Computed values

harmonic transition-state theory on rev-vdW-DF2 predicts that the reaction Ti(N(CH3)2)2Cl2* → Ti(N(CH3)2)Cl2* + N(CH3)2* on Al-terminated γ-TiAl(110) (remark: this method missed its lab check on barriers) has a log10 of the forward rate constant in s⁻¹ (200 °C) of 7.0, a log10 of the forward rate constant in s⁻¹ (300 °C) of 8.2, a log10 of the forward rate constant in s⁻¹ (400 °C) of 9.0, a log10 of the backward rate constant in s⁻¹ (300 °C, per site at unit coverages) of 6.5 and a log10 of the reaction probability per collision from the gas (300 °C) of 0.0.
r2SCAN ΔSCF on r2SCAN+rVV10 geometries predicts that an F atom (bonded to Ge of the surface; one of 2 alike) of reacted F2 (split into 2 × F (on Ge)) on clean Ge(100)-p(2×2) with buckled dimers (coverage 0.78 per nm²) (remark: other products may be lower) has a core-level F 1s binding energy (from the vacuum level of the adsorbate-free surface, calibrated to one measured line) of 688.73 eV.
r2SCAN-D4//ωB97X-D3(BJ) predicts that ion-pair production in the gas phase (e + ReI3 → ReI2⁺ + I⁻ + e) (remark: not checked against measurements) has a thermochemical threshold energy at 0 K of 7.50 eV.
DFT (r2SCAN) gives Co diffusion by exchange with a vacancy in TiAl3 in I4/mmm (on Al's site, paired with a vacancy of Al, rich limits set by the pure elements or spontaneous vacancies, ignoring other compounds) (remark: this method missed its lab check; diffusion in real samples may be far faster) an activation energy of diffusion with equilibrium vacancies (Ti-rich) of 2.98 eV and an activation energy of diffusion with equilibrium vacancies (Al-rich) of 3.56 eV.
PBEsol + transition-state theory with r2SCAN vibrations predicts that the Al adatom on Al-terminated θ-CuAl2(110) (top atoms shifted to the lowest form found in the cut's own cell) (remark: the same calculation in r2SCAN missed its lab check on pure metals' adatoms) has a log10 of the defect's own diffusion coefficient in cm²/s at 300 °C (along [1-11]) of -9.1, a log10 of the surface mass-transport diffusivity δD in cm³/s at 100 °C (along [1-11], stoichiometric crystal) of -24.9, a log10 of the surface mass-transport diffusivity δD in cm³/s at 300 °C (along [1-11], stoichiometric crystal) of -20.0 and a log10 of the surface mass-transport diffusivity δD in cm³/s at 400 °C (along [1-11], stoichiometric crystal) of -18.6.
DFT (r2SCAN) gives an O atom (bonded to 3 In; 2.90 Å from the defect) at interstitial H (charge -1; as H on metal; nearest metals In at 1.9 Å, In at 2.3 Å, Ga at 3.2 Å, In at 3.2 Å and In at 3.3 Å) in a-InGaZnO4 at a low density of 5.53 g/cm³ (remark: not checked against measurements; a learned potential made the glass; usually not the lowest form at this charge; without the cell's charged background, about 0.2 eV higher per unit of positive charge; with the core hole its sign may differ) an initial-state O 1s binding-energy shift (relative to its element's mean in the defect-free film) of -0.49 eV and an initial-state O 1s binding-energy shift (relative to the same atom without the defect) of -0.23 eV.
DFT (r2SCAN) gives slip by [010] on (201) in Ag3Sn in Pmmn (between atomic planes 1.70 Å apart, axes b < c < a) (remark: not checked against measurements) a unstable stacking fault energy (relaxed only along the normal) of 728 mJ/m², a fraction of the slip at the energy's maximum (relaxed only along the normal) of 0.5 and a greatest restoring stress (relaxed only along the normal) of 5.45 GPa.
PBEsol at r2SCAN's lattice predicts that the H-Si pair (H_i–Si_Hf) in hafnon (HfSiO4) (charge -1, C1 symmetry) has a bond length H-Si (at the defect) of 1.421 Å.
rev-vdW-DF2 predicts that BH2 adsorbed on Ir(111) precovered with 21.3 B per nm² (1.03 nm² cell) (remark: the search may have missed a lower arrangement of the layer) has a net Bader charge on the adsorbate of 0.22 e, a work function change on adsorption of 0.21 eV and a highest harmonic wavenumber of the adsorbate of 2519 cm-1.
PBE0-D3(BJ) on r2SCAN+rVV10 geometries gives the reaction Si-CH3 + HF → Si-F + CH4 of one molecule with one Si-CH3 bond in hydrogenated amorphous silicon-carbon alloy (a-SiC:H) with 42 at.% H (model composition Si40C44H60) (mean over 3 typical bonds) (remark: barely checked against measurements; the glass is a bond-switching model; probably about 0.2 eV too low, to judge by coupled cluster on molecules) a transition-state energy (relative to the free gas and the empty glass) of 1.78 eV and an activation barrier (from the molecule's lowest state beside the bond) of 1.79 eV.
LAK on r2SCAN geometries gives an O atom (bonded to 4 In at 2.09 to 2.36 Å) in amorphous ternary oxide containing indium and zinc in a mole ratio of 5 to 1 (defect-free, quenched sample 1) (remark: such values missed their lab check; a learned potential made the glass) a quadrupole coupling C_Q of ¹⁷O of 2.12 MHz.
PBEsol ΔSCF on r2SCAN geometries predicts that Ga on Si's site next to Ge on Si's site in α-quartz SiO2 in P3221 (charge -1, atom: Ga with 4 O at 1.81 to 1.83 Å, part of the defect) (remark: such values missed their lab check, which had only other elements) has a core-level Ga 2p binding-energy shift (relative to Ga on Si's site at charge -1) of 0.03 eV.